Computed values

compound; symmetry; system; method; remark; result; experiment
NaTl2AlF6; Fm-3m; Hg substituting for Tl, 1 in 8; DFT-HSE06; -; "lattice parameter a 8.395 Å; ⟨dNN⟩ (dopant site, 12-fold coordination) 2.960 Å; volumetric strain based on volume per atom -0.736 %"; -
Ga3RhCa; I4mm, tetragonal; (100) face, thickness t = 6.3 Å; DFT-r2SCAN; -; γ_surf 1.04 J m⁻²; -
Pt2CoRh6; C2/m, monoclinic; -; DFT-PBEsol; without LO-TO splitting; maximum zone-center phonon frequency (no LO-TO splitting) 240 cm⁻¹; -
MoScB2; Amm2, orthorhombic; -; DFT-r2SCAN; -; "lattice parameter a 3.106 Å; cell length b 3.257 Å; c-axis length 9.022 Å"; -
Al3GaN2As2; P3m1, trigonal; neutral missing As atom (next to 4 Al), supercell of 32 atoms; DFT-HSE06; -; DOS within ~0.4 eV of EF 0.080 states/eV per atom; -
PbRhCe; P-62m, hexagonal; -; DFT-PBEsol; -; "DOS within ~0.4 eV of EF 3.512 states/eV per atom; electron spin polarization in an energy window around EF 13.61 %; maximum local spin moment 0.153 Bohr magnetons"; -
VCsO3; Pbcm, orthorhombic; (010) face, thickness t = 18.2 Å; DFT (LDA); -; calculated minimum vertical band gap 2.798 eV; -
TiV2Mo; -; (110) film, about 9 Å thick, with Ta for the outermost Ti; DFT-HSE06; -; work function 4.89 eV; -
Al2Ga3In2N7; Cm, monoclinic; neutral missing N atom (next to 3 Ga and 1 In), 42-atom cell, μi = μi(pure element); DFT-HSE06; doubtful: it includes the strain energy of another functional's geometry; defect formation energy 3.36 eV; -
BiTi3; Pm-3n, cubic; Si-on-Bi substitution, substitution level 1/8; SCAN; doubtful: it includes the strain energy of another functional's geometry; substitution energy E_sub -1.05 eV; -
Co2Ni2InSb; P-6m2; -; DFT-r2SCAN; not the ground state; net magnetic moment μ 0.53 μB per atom; -
L21 InAg2Er; -; (110) face, thickness t = 7.3 Å; DFT-r2SCAN; -; work function 3.67 eV; -
NbVSi; Pnma; (001) surface, 7.9 Å film; N12; -; work function 3.98 eV; -
RbSb; P212121, orthorhombic; (001) face, thickness t = 6.4 Å; sX-LDA; -; calculated minimum vertical band gap 1.085 eV; bulk RbSb (P212121): band gap = 0.88 eV
Al8Fe4Tb; I4/mmm, tetragonal; neutral missing Fe atom, 26-atom cell, μi = μi(pure element); DFT-PBEsol; -; defect formation energy 1.98 eV; -
BaGdO3; R-3c; (10-10) surface, 5.3 Å film; DFT-PBEsol; -; γ_surf 0.96 J m⁻²; -